crystal; symmetry; system; method; remark; electron affinity [eV]
Mo2W2S5Se3; -; I_{Se} center (site 2 of 3) in a sheet, 11.1% I; HSEsol; doubtful; 3.57
orthorhombic HgCd2STe2; #44; (010) surface, 6.7 Å film; PBEsol; -; 4.13
tetragonal AuI; #138; atomically thin sheet, 1 layer; r2SCAN+rVV10; -; 3.16
monoclinic CdMg2O3; #12; (100) surface, 19.8 Å film; revPBE; -; 2.49